DFT results

| compound | theory | remark | result |
|---|---|---|---|
| melt-quenched amorphous SiC (atomic ratio Si:C = 55:45, ρ = 2.680 g/cm³) | r2SCAN+rVV10 | a learned potential made the glass | Cahill-Watson-Pohl minimum thermal conductivity at T = 300 K 1.5 W/(m K); high-temperature k_min from the Cahill model 2.2 W/(m K); compressional wave velocity 9.73 km s⁻¹; shear wave velocity 6.20 km s⁻¹ |
| melt-quenched amorphous B0.611C0.084N0.305:H (5 at.% H, ρ = 2.771 g/cm³) | r2SCAN+rVV10 | a learned potential made the glass; this method failed its lab check; its conductivities tend to be low | Allen-Feldman thermal conductivity at 300 K 1.91 W/(m K); thermal diffusivity coefficient at 300 K 0.772 mm²/s |
| a-W–Zr–B (60 at.% W, 24 at.% Zr and 16 at.% B) | r2SCAN | a learned potential made the glass; not converged | Seebeck coefficient at 300 K 3.1 μV K⁻¹ |
| amorphous Si45La28Al27 oxide | r2SCAN+rVV10 | a learned potential made the glass | mass per unit volume 3.871 g/cm3; elastic modulus 84.841 GPa; mean cationic coordination number ⟨CN⟩ 5.018; average bond length 2.041 Å; formation energy E_f -3.288 eV per atom |
| amorphous Nb27Te73 oxide | r2SCAN+rVV10 | a learned potential made the glass | dielectric constant (electronic part) 4.72; zero-frequency dielectric constant 28.8 |
| amorphous Si84Sr16 oxynitride with 57% N | r2SCAN with HSE06's shift | a learned potential made the glass | calculated optical gap E_opt from Tauc extrapolation 4.824 eV; n at 633 nm 1.830 |
| amorphous La40Sr35Zr17Hf8 oxide | r2SCAN+rVV10 | a learned potential made the glass; this method failed its lab check; its conductivities tend to be low | vibrational thermal conductivity at 600 K in the Allen–Feldman model 0.785 W/(m K) |
| amorphous Ge26S58Te16 | r2SCAN+rVV10 | a learned potential made the glass; this method failed its lab check; its conductivities tend to be low | vibrational thermal conductivity at 100 K in the Allen–Feldman model 0.137 W/(m K); vibrational thermal conductivity at 150 K in the Allen–Feldman model 0.153 W/(m K); vibrational thermal conductivity at 200 K in the Allen–Feldman model 0.161 W/(m K); vibrational thermal conductivity at 250 K in the Allen–Feldman model 0.167 W/(m K); vibrational thermal conductivity at 400 K in the Allen–Feldman model 0.173 W/(m K); vibrational thermal conductivity at 500 K in the Allen–Feldman model 0.175 W/(m K) |
| melt-quenched amorphous Al-Si-Hf-O-N (cation ratio Al:Si:Hf = 56:26:18, N/(N+O) = 0.5) | r2SCAN+rVV10 | a learned potential made the glass; this method failed its lab check; its conductivities tend to be low | vibrational thermal conductivity at 600 K in the Allen–Feldman model 1.24 W/(m K) |
| melt-quenched amorphous Si-Al-Ca-O-N (cation ratio Si:Al:Ca = 61:24:15, N/(N+O) = 0.16) | r2SCAN+rVV10 | a learned potential made the glass | average Z*(Al) 2.62 e; average Z*(Ca) 2.37 e; average Z*(N) -2.08 e; average Z*(O) -1.76 e; average Z*(Si) 3.16 e |
| amorphous Ta58La42 oxide | r2SCAN+rVV10 | a learned potential made the glass | Cahill-Watson-Pohl minimum thermal conductivity at T = 300 K 0.74 W/(m K); high-temperature k_min from the Cahill model 0.80 W/(m K); compressional wave velocity 4.21 km s⁻¹; shear wave velocity 2.15 km s⁻¹ |
| melt-quenched amorphous InMgOx (In:Mg = 92:8) | r2SCAN+rVV10 | a learned potential made the glass; this method failed its lab check; its conductivities tend to be low | vibrational thermal conductivity at 100 K in the Allen–Feldman model 0.449 W/(m K); vibrational thermal conductivity at 150 K in the Allen–Feldman model 0.593 W/(m K); vibrational thermal conductivity at 200 K in the Allen–Feldman model 0.692 W/(m K); vibrational thermal conductivity at 250 K in the Allen–Feldman model 0.760 W/(m K); vibrational thermal conductivity at 400 K in the Allen–Feldman model 0.860 W/(m K); vibrational thermal conductivity at 500 K in the Allen–Feldman model 0.890 W/(m K) |
| amorphous Co77Si13P10 | r2SCAN | a learned potential made the glass | specific heat capacity in the harmonic approximation at 100 K 0.234 kJ/(kg K); specific heat capacity in the harmonic approximation at 150 K 0.328 kJ/(kg K); specific heat capacity in the harmonic approximation at 200 K 0.380 kJ/(kg K); specific heat capacity in the harmonic approximation at 250 K 0.411 kJ/(kg K); specific heat capacity in the harmonic approximation at 300 K 0.429 kJ/(kg K); specific heat capacity in the harmonic approximation at 400 K 0.450 kJ/(kg K) |
| melt-quenched amorphous Si–Te (34 at.% Si and 66 at.% Te) | r2SCAN+rVV10 | a learned potential made the glass | mass per unit volume 4.394 g/cm3; elastic modulus 18.884 GPa; CN_avg 2.700; average bond length 2.540 Å; formation energy E_f 0.020 eV per atom |
| amorphous Ti42Ta40Si11Ba7 oxide | r2SCAN+rVV10 | a learned potential made the glass; this method failed its lab check; its conductivities tend to be low | Allen-Feldman thermal conductivity at 300 K 0.750 W/(m K); thermal diffusivity coefficient at 300 K 0.331 mm²/s |
| melt-quenched amorphous SiB (atomic ratio Si:B = 66:34, ρ = 2.258 g/cm³) | r2SCAN+rVV10 | a learned potential made the glass | Cahill-Watson-Pohl minimum thermal conductivity at T = 300 K 1.2 W/(m K); high-temperature k_min from the Cahill model 1.5 W/(m K); compressional wave velocity 8.15 km s⁻¹; shear wave velocity 4.88 km s⁻¹ |